Calculated properties

According to r²SCAN on r²SCAN+rVV10 geometries, reacted ClF3 (split into Cl (on N) and 3 × F (on Si)) on bare (0001)-oriented β-Si₃N₄ surface (adsorption density 0.67 nm⁻²) (remark: the surface is metastable, as it has a lower form; other products may be lower) has a shift of the vacuum level by the adsorbate (relative to the adsorbate-free surface) of 0.37 eV.
At the r²SCAN+rVV10 level, 4L GaSe (AbbA/CaaC/AbbA/BaaB) (stacking written from the bottom layer up, anion sites capitalized) shows a spacing between the facing atomic planes of layers 1 and 2 (from the bottom) of 3.309 Å, a spacing between the facing atomic planes of layers 2 and 3 (from the bottom) of 3.302 Å and a spacing between the facing atomic planes of layers 3 and 4 (from the bottom) of 3.330 Å.
At the r²SCAN on HSE06 geometries level, Mo on Ti's site in rutile TiO2 (space group P42/mnm) (charge -1, spin 3/2, about D2h symmetry, nucleus: O with 2 Ti at 1.91 Å and 1 Mo at 2.05 Å, 2.05 Å from the atom with the most spin, mean of 2 alike) shows a quadrupole coupling eQVzz/h of ¹⁷O of -1.49 MHz and a net spin on the atom (in its Voronoi cell) of 0.046 electrons.
At the r²SCAN ΔSCF on r²SCAN+rVV10 geometries level, a surface Ir atom (bonded to 9 Ir, and to C of the adsorbate; 1.2 Å below the adsorbate-free surface's top heavy atom) beside intact adsorbed CH3 on Ir(111)-(2×2) with 0.25 ML of O in fcc sites (adsorption density 0.98 nm⁻²) shows a core-level Ir 4f7/2 binding energy (from the Fermi level, calibrated to one measured line) of 60.35 eV, a core-level Ir 4f7/2 binding-energy shift (relative to the substrate's own line) of -0.46 eV, an initial-state part of the Ir 4f7/2 shift (relative to the substrate's own line) of -0.57 eV and a final-state (screening) part of the Ir 4f7/2 shift (relative to the substrate's own line) of 0.11 eV.